First-principles data

| crystal | case | theory | remark | Arrhenius activation energy of the reaction from the adsorbed state (250 °C) [eV] | log10 of the rate constant of the reaction from the adsorbed state in s⁻¹ (250 °C) | log10 of the reverse rate constant in s⁻¹ (250 °C) | log10 of the forward rate per site in s⁻¹, ignoring the reverse reaction (250 °C) |
|---|---|---|---|---|---|---|---|
| amorphous InGaZnO4 surface with an OH density of 6.9 nm⁻² | reaction O-H* + Ru(tmm)(CO)3 → O-Ru(CO)3(tmm·H)* (Ru(tmm)(CO)3 = tricarbonyl(trimethylenemethane)ruthenium), 1.16 nm² cell, gas at 10 Pa | transition-state theory on rev-vdW-DF2//r²SCAN+rVV10 | this method missed its lab check on sticking probabilities; a lower path may exist; one patch of a glass that a learned potential made; the saddle may be that of another motion; the slab has a lower form | 1.08 | 2.1 | 4.1 | -5.1 |